Simulation summary

At the binary-encounter-Bethe (BEB) theory on Hartree-Fock orbitals with an ωB97M-V threshold level, gaseous CoH(CO)2 (name: dicarbonylhydridocobalt) (remark: not checked against measurements; its ionization threshold is unsure; Hartree-Fock's electronic state may differ from DFT's) shows a total electron-impact ionization cross section at 70 eV of 7.90 Å², a total electron-impact ionization cross section at 100 eV of 8.18 Å², a total electron-impact ionization cross section at 200 eV of 7.26 Å², a total electron-impact ionization cross section at 500 eV of 4.76 Å² and a total electron-impact ionization cross section at 1000 eV of 3.04 Å². At the binary-encounter-Bethe (BEB) theory on Hartree-Fock orbitals with an ωB97M-V threshold level, gaseous TiOI (name: iodooxotitanium) (remark: not checked against measurements; its ionization threshold is unsure; Hartree-Fock's electronic state may differ from DFT's) shows a total electron-impact ionization cross section at 70 eV of 10.3 Å², a total electron-impact ionization cross section at 100 eV of 9.72 Å², a total electron-impact ionization cross section at 200 eV of 7.55 Å², a total electron-impact ionization cross section at 500 eV of 4.41 Å² and a total electron-impact ionization cross section at 1000 eV of 2.67 Å². According to binary-encounter-Bethe (BEB) theory on Hartree-Fock orbitals with an ωB97M-V threshold, gaseous Hf(OMe)4(CO) (name: carbonyltetramethoxohafnium) (remark: not checked against measurements; Hartree-Fock's electronic state may differ from DFT's) has a total electron-impact ionization cross section at 70 eV of 23.7 Å², a total electron-impact ionization cross section at 100 eV of 23.9 Å², a total electron-impact ionization cross section at 200 eV of 19.9 Å², a total electron-impact ionization cross section at 500 eV of 12.1 Å² and a total electron-impact ionization cross section at 1000 eV of 7.47 Å². At the binary-encounter-Bethe (BEB) theory on Hartree-Fock orbitals with an ωB97M-V threshold level, gaseous ZnH(SMe) (name: hydrido(methanethiolato)zinc) (remark: not checked against measurements) shows a total electron-impact ionization cross section at 70 eV of 9.97 Å², a total electron-impact ionization cross section at 100 eV of 9.56 Å², a total electron-impact ionization cross section at 200 eV of 7.61 Å², a total electron-impact ionization cross section at 500 eV of 4.64 Å² and a total electron-impact ionization cross section at 1000 eV of 2.91 Å². At the binary-encounter-Bethe (BEB) theory on Hartree-Fock orbitals with an ωB97M-V threshold level, gaseous GeMe2(NH2)2 (name: diaminodimethylgermane) (remark: not checked against measurements) shows a total electron-impact ionization cross section at 70 eV of 14.2 Å², a total electron-impact ionization cross section at 100 eV of 13.8 Å², a total electron-impact ionization cross section at 200 eV of 10.9 Å², a total electron-impact ionization cross section at 500 eV of 6.36 Å² and a total electron-impact ionization cross section at 1000 eV of 3.84 Å².